Simulation summary

bare Ru(0001), HfCl4 adsorbed on a full inhibitor layer of 1,3-dimethylimidazol-2-ylidene (bound by IMe → C5H7N2* + ½ H2; 3.8 per nm²), 1.57 nm² cell / r2SCAN+rVV10 / nearest-neighbour distance from the molecule's Cl to inhibitor H 2.70 Å / height of the precursor's Hf relative to the undisturbed layer's topmost non-H atom 3.2 Å / net Bader charge of the adsorbed molecule -0.24 e
β-trisilicon tetranitride, Si vacancy, charge -3, spin 1/2, about Cs symmetry, nucleus: Si with 4 N at 1.66 to 1.74 Å, 1.66 Å from the atom with the most spin / r2SCAN on HSE06 geometries (remark: the isotropic part lacks core polarization) / ²⁹Si isotropic hyperfine coupling constant 29.1 MHz / ²⁹Si anisotropic HFCC A_aniso (A∥ = A_iso + 2A_aniso) -1.79 MHz
a-InGaZnO4 obtained at a quenching rate of 3 K ps⁻¹, O vacancy (charge +1; the missing O was bonded to 1 In, 1 Ga and 1 Zn; nearest metals In at 2.0 Å, Zn at 2.0 Å, Ga at 2.6 Å, Ga at 3.2 Å and In at 3.8 Å) / DFT-r2SCAN (remark: not checked against measurements; a learned potential made the glass; it may ionize in a larger cell; this form is never the stable one in HSE06) / standard deviation of the full EPR spectrum due to In, Ga and H hyperfine splittings 540.6 mT / standard deviation of the complete electron paramagnetic resonance line shape from hyperfine coupling to all indium, gallium and hydrogen nuclei but the single largest contributor 24.1 mT / fractional spin participation ratio in a supercell of approximately 170 atoms 0.034
gaseous RhMe(CO)4⁻, doublet, anion of: tetracarbonyl(methyl)rhodium / ωB97X-D3(BJ) (remark: the ion is at best metastable) / Rh partial atomic charge (Hirshfeld) 0.18 e / Hirshfeld charge on the CH₃ ligand -0.28 e / minimum Hirshfeld fragment charge of one carbonyl ligand -0.36 e / maximum Hirshfeld ligand charge q_max(CO) -0.18 e / Hirshfeld ρ_s(Rh) 0.23 / sum of Hirshfeld atomic spin populations over the methyl ligand 0.09
Pca2₁ HfO2, (101) film, equibiaxial strain +2% (tensile positive) / DFT (LDA) (remark: not checked against measurements) / unit-cell parameter a 5.189 Å / unit-cell dimension along the b axis 5.077 Å / c-axis lattice parameter 5.008 Å
gaseous bis(benzene)molybdenum (Mo(C6H6)2), C atom (bonded to H, 2 C and Mo; one of 12 alike), one molecule in free space / RPBE ΔSCF on r2SCAN+rVV10 geometries (remark: its lab check passed, but lacked some of these elements) / vacuum-referenced C 1s core-level binding energy calibrated against one experimental peak 289.88 eV / C 1s binding energy shift relative to C bonded to 4 H in gas-phase CH4 -0.96 eV
the gas-phase reaction Al(dmap)I2 → Al(CH3N(CH2)CH2CH(CH3)O)I + HI, dmap: 1-dimethylamino-2-propoxide / rev-vdW-DF2//PBE0-D3(BJ) (remark: the same calculation in ωB97M-V missed its lab check on main-group barriers; the saddle lies below the separated products; a bond opens before this saddle, over an unknown barrier) / activation enthalpy at 298 K (one step) 241.2 kJ/mol
SiH3SiH* → SiH3* + SiH* on Si-terminated tetragonal WSi2(112) / rev-vdW-DF2 (remark: this method missed its lab check) / barrier height from the adsorbed reactant to the transition state 0.63 eV
surface dissociation step C2H2(ad) → 2 CH(ad) on tungsten(110) / optB88-vdW//rev-vdW-DF2 (remark: not checked against measurements) / ΔE of reaction with adsorbates at infinite separation -0.21 eV
monolayer of MoS2, one impact of a neutral 5 eV Cl atom, incident along the normal, aimed at a point 0.1 Å from the highest Mo atom, on a line that passes 1.77 Å from S at the top and 1.80 Å from S at the top, slab at 0 K, depths below the host's highest atom, negative above it / r2SCAN molecular dynamics (remark: one trajectory, not a mean) / projectile depth in the 97.5 fs snapshot -1.94 Å / projectile depth in the 116.5 fs snapshot -2.51 Å / projectile depth in the 136 fs snapshot -3.06 Å / projectile depth in the 156.6 fs snapshot -3.61 Å
the gas-phase reaction TiCl3(NMe2) → TiCl2(NMe2) + Cl / a collision-limit estimate on r2SCAN-D4//PBE0-D3(BJ) (remark: not checked against measurements) / log10 of the upper limit to the high-pressure-limit rate constant (s⁻¹) at 200 °C -30.1 / log10 of the upper limit to the high-pressure-limit rate constant (s⁻¹) at 300 °C -22.0 / log10 of the upper limit to the high-pressure-limit rate constant (s⁻¹) at 400 °C -16.2
rupture of the silicon-silicon bond in SiH(OSiH3)(SiH3)-SiH3 (a molecular model of native oxide on Si) on attack by the OH⁻ ion in water, associative pathway, 3 additional explicit waters, etchant concentration 1 mol/L / r2SCAN-D4/SMD//B3LYP-D4 (remark: this method missed its lab check; in ωB97M-V/SMD it lies below a neighboring minimum, so is no barrier from that side) / G(TS1) − G(separated reactants) for Si–O bond formation with H transfer at 25 °C 30.5 kJ/mol
hexagonal SrGaGe (No. 194), r2SCAN-optimized geometry / HSE06 + Boltzmann transport with a constant mean free path (remark: not checked against measurements) / transverse orbital magnetoresistance ratio averaged over three axes for field times mean free path of 100 T nm 0.68 % / transverse orbital magnetoresistance ratio averaged over three axes for field times mean free path of 1000 T nm 31 % / orbital Δρ/ρ (B ∥ I, three-axis average, Bℓ = 100 T nm) 0.26 % / orbital Δρ/ρ (B ∥ I, three-axis average, Bℓ = 1000 T nm) 11 %
Hf-substituted wurtzite Al0.75Sc0.25N (cation-site fraction 6.25%) with compensating cation vacancies (cation-site fraction 2.08%), (0001) thin film under +1% biaxial strain, one quasirandom Al32Sc12Hf3N48 supercell, monodomain state / DFT-r2SCAN (remark: not checked against measurements) / C11 296 GPa / C12 142 GPa / C13 123 GPa / C33 202 GPa / C44 113 GPa
the reaction N2H4* → 2 NH2* on Rh(111) precovered with 2.0 CH2CHCH2 per nm², 1.01 nm² cell / rev-vdW-DF2 (remark: this method missed its lab check on clean surfaces' barriers; any barrier to entering the layer is left out) / transition-state energy referenced to the vapor-phase reactant -0.87 eV
gaseous TaF5(NHMe2), name: (dimethylamine)pentafluorotantalum / binary-encounter-Bethe (BEB) theory on Hartree-Fock orbitals with an ωB97M-V threshold (remark: not checked against measurements; Hartree-Fock's electronic state may differ from DFT's) / total electron impact ionisation cross-section at 12 eV 0.0113 Å² / total electron impact ionisation cross-section at 15 eV 0.235 Å² / total electron impact ionisation cross-section at 20 eV 1.82 Å² / total electron impact ionisation cross-section at 30 eV 6.53 Å² / total electron impact ionisation cross-section at 50 eV 11.6 Å² / total electron impact ionisation cross-section at 70 eV 13.7 Å²